4-layer GaS stack in AbbA BccB CbbC AccA stacking order, stacking sequence read from the bottom up, capital letters denote anions
functional: HSE06 on r2SCAN+rVV10 geometries
remark: not checked against measurements
calculated bandgap energy: 2.54 eV

CdI₂-type ZnBr₂ layer stacked antiparallel on SnS₂ in the AbC BaC configuration, sites labeled bottom to top, uppercase for anions and lowercase for cations, strained to the same lattice parameter
functional: HSE06 on r2SCAN+rVV10 geometries
remark: not checked against measurements
calculated bandgap energy: 2.47 eV

layered hexagonal (held flat) GaN with Lu on 33.3% of the cation sites, clamped to the wurtzite phase's (0001) plane at 0% biaxial strain, one quasi-random Ga32Lu16N48 cell
functional: HSE06 on r2SCAN+rVV10 geometries
remark: this method missed its lab check
calculated bandgap energy (counting any defect levels): 2.71 eV

cation-codoped polar orthorhombic Hf₀.₅Zr₀.₅O₂ containing Mg (3.12% of cation sites) and Ta (6.25% of cation sites), no applied stress, one SQS realization with cell contents Zr₁₅Hf₁₄Ta₂MgO₆₄
functional: HSE06
remark: not checked against measurements
calculated bandgap energy (counting any defect levels): 5.34 eV

tetragonal (P42/nmc) HfO₂:La with La at a cation-site fraction of 6.25% and compensating V_O at an O-site fraction of 1.56%, in-plane lattice fixed to the polar phase's (111) plane at +3% biaxial strain, most stable orientation of this phase, one Hf₃₀La₂O₆₃ special quasirandom structure
functional: r²SCAN
remark: not checked against measurements; the tetragonal cell is distorted, and is tetragonal only on average
calculated bandgap energy (counting any defect levels): 4.83 eV

Pca2₁ Hf₀.₅Zr₀.₅O₂ with 12.5% Ce on the cation sites, in-plane lattice fixed to the polar phase's (111) plane at 0% biaxial strain, most stable orientation of this phase, one Hf₁₄Zr₁₄Ce₄O₆₄ special quasirandom structure
functional: PBEsol
remark: not checked against measurements
calculated bandgap energy (counting any defect levels): 2.01 eV

SnS-structured monolayer SnSiSeTe with Si and Se uppermost and Sn and Te lowermost, structure relaxed starting from a polar configuration
functional: PBEsol with spin-orbit coupling
remark: not checked against measurements; another form is lower than the polar one
calculated bandgap energy: 0.45 eV

vacancy-compensated Y-doped Hf₀.₅Zr₀.₅O₂ (monoclinic, P21/c) with 12.5% Y on cation sites and 3.12% vacancies on O sites, in-plane lattice fixed to the polar phase's (001) plane at -2% biaxial strain, most stable orientation of this phase, one Hf₁₄Zr₁₄Y₄O₆₂ special quasirandom structure
functional: LDA
remark: not checked against measurements
calculated bandgap energy (counting any defect levels): 3.62 eV